Computed values

* the reaction CHCHCH(O)CHCCC* → CCHCH(O)CHCCC* + H* on Ru(10-11): harmonic transition-state theory on optB88-vdW//rev-vdW-DF2 (remark: the same calculation in rev-vdW-DF2 missed its lab check on barriers) log10 of the rate constant of the forward reaction in s⁻¹ at 200 °C 11.5, log10 of the rate constant of the forward reaction in s⁻¹ at 300 °C 11.8, log10 of the rate constant of the forward reaction in s⁻¹ at 400 °C 12.0, log10 of the reverse reaction rate per site in s⁻¹ at unit coverages and 300 °C 5.1
* elementary step CH2NH* + * → CHNH* + H* on Co(0001): harmonic transition-state theory on optB88-vdW//rev-vdW-DF2 (remark: the same calculation in rev-vdW-DF2 missed its lab check on barriers) log10 of the rate constant of the forward reaction in s⁻¹ at 200 °C 11.2, log10 of the rate constant of the forward reaction in s⁻¹ at 300 °C 11.6, log10 of the rate constant of the forward reaction in s⁻¹ at 400 °C 11.8, log10 of the reverse reaction rate per site in s⁻¹ at unit coverages and 300 °C 8.3, log10 of the fraction of gas-phase collisions with the surface that lead to reaction at 300 °C 0.0
* surface reaction CH3* + O* ⟶ CH2* + OH* on the Cu(111) slab: harmonic transition-state theory on r²SCAN+rVV10//rev-vdW-DF2 (remark: the same calculation in rev-vdW-DF2 missed its lab check on barriers) log10(k_f/s⁻¹) at 200 °C, per site at unit coverages 1.3, log10(k_f/s⁻¹) at 300 °C, per site at unit coverages 3.3, log10(k_f/s⁻¹) at 400 °C, per site at unit coverages 4.7, log10 of the reverse reaction rate per site in s⁻¹ at unit coverages and 300 °C 4.5
* surface reaction WCl6_ads + H_ads → WCl5_ads + HCl_ads on Si-terminated tetragonal WSi2(112): harmonic transition-state theory on r²SCAN+rVV10//rev-vdW-DF2 (remark: the same calculation in rev-vdW-DF2 missed its lab check on barriers; only an estimate, as no saddle converged) log10(k_f/s⁻¹) at 200 °C, per site at unit coverages -1.2, log10(k_f/s⁻¹) at 300 °C, per site at unit coverages 1.2, log10(k_f/s⁻¹) at 400 °C, per site at unit coverages 2.9, log10 of the reverse reaction rate per site in s⁻¹ at unit coverages and 300 °C 4.1
* the reaction CHNH2* → CHNH* + H* on Al/Ni-terminated NiAl(110): harmonic transition-state theory on optB88-vdW//rev-vdW-DF2 (remark: the same calculation in rev-vdW-DF2 missed its lab check on barriers) log10 of the rate constant of the forward reaction in s⁻¹ at 200 °C 4.3, log10 of the rate constant of the forward reaction in s⁻¹ at 300 °C 5.9, log10 of the rate constant of the forward reaction in s⁻¹ at 400 °C 7.0, log10 of the reverse reaction rate per site in s⁻¹ at unit coverages and 300 °C 2.8
* decomposition of SiH2I2* to SiH2I* + I* over silicon-terminated tetragonal MoSi2(112) with preadsorbed oxygen (12.1 atoms/nm²), surface cell area 1.24 nm²: harmonic transition-state theory on optB88-vdW//rev-vdW-DF2 (remark: the same calculation in rev-vdW-DF2 missed its lab check on clean surfaces' barriers; the surface itself rearranges; the layer has a lower arrangement that the search missed; the barrier may be too high, as the path starts above the reactants' lowest state; the layer rearranges into a higher form than its reference, and a lower one may exist; may include a further rebuilding of the surface) log10 of the rate constant of the forward reaction in s⁻¹ at 200 °C -30.0, log10 of the rate constant of the forward reaction in s⁻¹ at 300 °C -22.6, log10 of the rate constant of the forward reaction in s⁻¹ at 400 °C -17.3, log10 of the reverse reaction rate per site in s⁻¹ at unit coverages and 300 °C -25.2
* reaction Ta((CH3)3CN)(N(CH3)2)* → Ta(N(CH3)2)* + (CH3)3CN* on Al-terminated Al3Ta(110): harmonic transition-state theory on optB88-vdW//rev-vdW-DF2 (remark: the same calculation in rev-vdW-DF2 missed its lab check on barriers) log10 of the rate constant of the forward reaction in s⁻¹ at 200 °C -4.9, log10 of the rate constant of the forward reaction in s⁻¹ at 300 °C -1.8, log10 of the rate constant of the forward reaction in s⁻¹ at 400 °C 0.4, log10 of the reverse reaction rate per site in s⁻¹ at unit coverages and 300 °C 6.4
* fragmentation of adsorbed Mo(CO)4 into Mo(CO)3 and CO adspecies on Si-terminated Mo3Si(110): harmonic transition-state theory on RPBE//rev-vdW-DF2 (remark: no saddle, as the path falls straight to the products) log10 of the rate constant of the forward reaction in s⁻¹ at 200 °C 6.5, log10 of the rate constant of the forward reaction in s⁻¹ at 300 °C 7.5, log10 of the rate constant of the forward reaction in s⁻¹ at 400 °C 8.2, log10 of the reverse reaction rate per site in s⁻¹ at unit coverages and 300 °C 1.4
* the reaction Mo((CH3)3CN)2* → Mo(CH3C(CH2)(CH3)N)((CH3)3CN)* + H* on Mo(111): harmonic transition-state theory on r²SCAN+rVV10//rev-vdW-DF2 (remark: the same calculation in rev-vdW-DF2 missed its lab check on barriers) log10 of the rate constant of the forward reaction in s⁻¹ at 200 °C 5.9, log10 of the rate constant of the forward reaction in s⁻¹ at 300 °C 7.1, log10 of the rate constant of the forward reaction in s⁻¹ at 400 °C 8.0, log10 of the reverse reaction rate per site in s⁻¹ at unit coverages and 300 °C 4.6
* reaction RhO(cod)* → RhO* + cod* on Rh(211), cod: 1,5-cyclooctadiene: harmonic transition-state theory on optB88-vdW//rev-vdW-DF2 (remark: the same calculation in rev-vdW-DF2 missed its lab check on barriers) log10 of the rate constant of the forward reaction in s⁻¹ at 200 °C 6.9, log10 of the rate constant of the forward reaction in s⁻¹ at 300 °C 8.0, log10 of the rate constant of the forward reaction in s⁻¹ at 400 °C 8.8, log10 of the reverse reaction rate per site in s⁻¹ at unit coverages and 300 °C 4.9
* ligand dissociation Co(CH3NC(CH3)NCH2)* → Co* + CH3NC(CH3)NCH2* on the mixed Al/Co-terminated (110) face of CoAl: harmonic transition-state theory on rev-vdW-DF2 (remark: this method missed its lab check on barriers; the program warned about an electronic state) log10 of the rate constant of the forward reaction in s⁻¹ at 200 °C 4.7, log10 of the rate constant of the forward reaction in s⁻¹ at 300 °C 6.1, log10 of the rate constant of the forward reaction in s⁻¹ at 400 °C 7.1, log10 of the reverse reaction rate per site in s⁻¹ at unit coverages and 300 °C 7.4
* elementary step *PO → *O + *P on the Al/Sc-terminated (111) surface of Al3Sc: harmonic transition-state theory on r²SCAN+rVV10//rev-vdW-DF2 (remark: the same calculation in rev-vdW-DF2 missed its lab check on barriers; the saddle has no imaginary mode on a rigid slab) log10 of the rate constant of the forward reaction in s⁻¹ at 200 °C 9.9, log10 of the rate constant of the forward reaction in s⁻¹ at 300 °C 10.5, log10 of the rate constant of the forward reaction in s⁻¹ at 400 °C 10.9, log10 of the reverse reaction rate per site in s⁻¹ at unit coverages and 300 °C -10.2
* CH3CH2CH3(ads) → CH3CH2CH2(ads) + H(ads) on C54-TiSi2(131) (Si/Ti termination, a < b < c): harmonic transition-state theory on optB88-vdW//rev-vdW-DF2 (remark: the same calculation in rev-vdW-DF2 missed its lab check on barriers; the barrier may be too low, as DFT didn't follow the whole path) log10 of the rate constant of the forward reaction in s⁻¹ at 200 °C 3.8, log10 of the rate constant of the forward reaction in s⁻¹ at 300 °C 5.2, log10 of the rate constant of the forward reaction in s⁻¹ at 400 °C 6.1, log10 of the reverse reaction rate per site in s⁻¹ at unit coverages and 300 °C 7.9, log10 of the fraction of gas-phase collisions with the surface that lead to reaction at 300 °C -4.6
* chlorine abstraction from CpTiCl3* by Al(CH3)2Cl* to yield CpTiCl2* and Al(CH3)2Cl2* on the Al-terminated (110) surface of γ-TiAl: harmonic transition-state theory on r²SCAN+rVV10//rev-vdW-DF2 (remark: the same calculation in rev-vdW-DF2 missed its lab check on barriers; the energy of spin polarization is rev-vdW-DF2's; the program warned about an electronic state; a lower minimum lies just before the saddle; only an estimate, as no saddle converged; the slab's lower magnetic state isn't used; further bonds break past the saddle) log10(k_f/s⁻¹) at 200 °C, per site at unit coverages 9.8, log10(k_f/s⁻¹) at 300 °C, per site at unit coverages 10.0, log10(k_f/s⁻¹) at 400 °C, per site at unit coverages 10.2
* HCl* + O* → OH* + Cl* step on the Co/Si-terminated (110) facet of CoSi2: harmonic transition-state theory on optB88-vdW//rev-vdW-DF2 (remark: the same calculation in rev-vdW-DF2 missed its lab check on barriers; a lower minimum lies just before the saddle) log10(k_f/s⁻¹) at 200 °C, per site at unit coverages 13.0, log10(k_f/s⁻¹) at 300 °C, per site at unit coverages 13.0, log10(k_f/s⁻¹) at 400 °C, per site at unit coverages 12.7
* the reaction RhH(PF3)* → Rh(PF3)* + H* on Si-terminated MnP-type RhSi(011) (axes b < a < c): harmonic transition-state theory on r²SCAN+rVV10//rev-vdW-DF2 (remark: the same calculation in rev-vdW-DF2 missed its lab check on barriers) log10 of the rate constant of the forward reaction in s⁻¹ at 200 °C 4.9, log10 of the rate constant of the forward reaction in s⁻¹ at 300 °C 6.3, log10 of the rate constant of the forward reaction in s⁻¹ at 400 °C 7.4, log10 of the reverse reaction rate per site in s⁻¹ at unit coverages and 300 °C 8.2
* reaction Al(N(CH3)2)2(iPr-amd)* → Al(N(CH3)2)2* + iPr-amd* on Al-terminated θ-CuAl2(001), iPr-amd: N,N'-diisopropylacetamidinate: harmonic transition-state theory on rev-vdW-DF2 (remark: this method missed its lab check on barriers; the surface itself rearranges; a much lower path may exist; DFT didn't follow the whole path) log10 of the rate constant of the forward reaction in s⁻¹ at 200 °C -9.2, log10 of the rate constant of the forward reaction in s⁻¹ at 300 °C -5.2, log10 of the rate constant of the forward reaction in s⁻¹ at 400 °C -2.5, log10 of the reverse reaction rate per site in s⁻¹ at unit coverages and 300 °C -8.3, log10 of the fraction of gas-phase collisions with the surface that lead to reaction at 300 °C -9.0
* surface step SiCl2F(ads) → SiClF(ads) + Cl(ads) on CsCl-structured RuSi(110) with mixed Ru/Si termination: harmonic transition-state theory on optB88-vdW//rev-vdW-DF2 (remark: the same calculation in rev-vdW-DF2 missed its lab check on barriers; the saddle is mainly another motion than the bond's breaking) log10 of the rate constant of the forward reaction in s⁻¹ at 200 °C 3.8, log10 of the rate constant of the forward reaction in s⁻¹ at 300 °C 5.4, log10 of the rate constant of the forward reaction in s⁻¹ at 400 °C 6.6, log10 of the reverse reaction rate per site in s⁻¹ at unit coverages and 300 °C 8.9
* MoF6* + Si* -> MoF5* + SiF* step on the Si-terminated Mo5Si3(110) slab: harmonic transition-state theory on rev-vdW-DF2 (remark: this method missed its lab check on barriers; the saddle is only one stage's, and another may be higher; DFT didn't follow the whole path) log10(k_f/s⁻¹) at 200 °C, per site at unit coverages 7.8, log10(k_f/s⁻¹) at 300 °C, per site at unit coverages 8.8, log10(k_f/s⁻¹) at 400 °C, per site at unit coverages 9.5, log10 of the reverse reaction rate per site in s⁻¹ at unit coverages and 300 °C -6.5
* reaction 2 NH* → NH2* + N* on Mo/N-terminated β-Mo2N(001): harmonic transition-state theory on optB88-vdW//rev-vdW-DF2 (remark: the same calculation in rev-vdW-DF2 missed its lab check on barriers; a much lower path may exist) log10(k_f/s⁻¹) at 200 °C, per site at unit coverages -9.0, log10(k_f/s⁻¹) at 300 °C, per site at unit coverages -5.2, log10(k_f/s⁻¹) at 400 °C, per site at unit coverages -2.5, log10 of the reverse reaction rate per site in s⁻¹ at unit coverages and 300 °C -3.1
* dissociation of adsorbed cyclo[C(CH2CH3)(SiH3)CHCHCHCH] into adsorbed EtCp and SiH3 on the Ni/Si-terminated (111) surface of NiSi: harmonic transition-state theory on optB88-vdW//rev-vdW-DF2 (remark: the same calculation in rev-vdW-DF2 missed its lab check on barriers; a much lower path may exist; only an estimate, as no saddle converged) log10 of the rate constant of the forward reaction in s⁻¹ at 200 °C -0.4, log10 of the rate constant of the forward reaction in s⁻¹ at 300 °C 2.4, log10 of the rate constant of the forward reaction in s⁻¹ at 400 °C 4.4, log10 of the reverse reaction rate per site in s⁻¹ at unit coverages and 300 °C -9.3, log10 of the fraction of gas-phase collisions with the surface that lead to reaction at 300 °C -2.4
* CH2OH(ads) → CH2(ads) + OH(ads) on ε-TaN(10-11) (N termination): harmonic transition-state theory on r²SCAN+rVV10//rev-vdW-DF2 (remark: the same calculation in rev-vdW-DF2 missed its lab check on barriers) log10 of the rate constant of the forward reaction in s⁻¹ at 200 °C 8.9, log10 of the rate constant of the forward reaction in s⁻¹ at 300 °C 9.6, log10 of the rate constant of the forward reaction in s⁻¹ at 400 °C 10.2, log10 of the reverse reaction rate per site in s⁻¹ at unit coverages and 300 °C -11.1
* the reaction CH3NH* → CH3N* + H* on W(110): harmonic transition-state theory on rev-vdW-DF2 (remark: this method missed its lab check on barriers) log10 of the rate constant of the forward reaction in s⁻¹ at 200 °C 10.5, log10 of the rate constant of the forward reaction in s⁻¹ at 300 °C 11.0, log10 of the rate constant of the forward reaction in s⁻¹ at 400 °C 11.4, log10 of the reverse reaction rate per site in s⁻¹ at unit coverages and 300 °C 0.0
* reaction IrO(EtCp)* → Ir(EtCp)* + O* on Ir(211): harmonic transition-state theory on RPBE//rev-vdW-DF2 log10 of the rate constant of the forward reaction in s⁻¹ at 200 °C 8.6, log10 of the rate constant of the forward reaction in s⁻¹ at 300 °C 9.4, log10 of the rate constant of the forward reaction in s⁻¹ at 400 °C 9.9, log10 of the reverse reaction rate per site in s⁻¹ at unit coverages and 300 °C 0.5